Simulation summary

When HfTi3VN5 (Cm) is calculated with MACE-MPA-0 (machine-learned potential) (remark: without LO-TO splitting), the top zone-centre optical mode is 592 cm⁻¹. When AlB2N2P (Cm) (-1.5% [001] uniaxial strain, lateral dimensions fixed) is calculated with PET-MAD-S 1.6+D3(BJ) (machine-learned potential) (remark: without LO-TO splitting), the top zone-centre optical mode is 1424 cm⁻¹. We ran PBE on TiMoN2 (P3m1) ((0001)-plane biaxial strain: +1.2%) and found that its strain perpendicular to the (0001) plane is -0.724 %. We ran PBE on BaCuGaP2 (I-4m2) (remark: doubtful) and found that its electronic DOS in a window of about ±0.2 eV centered on the Fermi energy is 0.103 states/eV per atom. In experiments on Fe3C (Pnma), the saturation moment per atom is 1.2 μB (cementite, 291 K, average per Fe atom at 18 C). When Fe3C (triiron carbide) (Pnma) is calculated with PW91, the magnetic moment per atom is 1.25 μB per atom. In experiments on unstrained InP (cubic, F-43m), the bulk modulus is 71 GPa. When InP (P63mc) (on the lattice of InAs) is calculated with LDA, the B0 is 39 GPa. When a free-standing 2D crystal of GeSb2Se4 is calculated with rev-vdW-DF2 (remark: doubtful), the E_vac − E_CBM is 5.75 eV. When BaSrHfTiO6 (P42/mmc) is calculated with PBEsol, the lowest optical phonon frequency at Γ (imaginary shown as negative) is -266.1 cm⁻¹.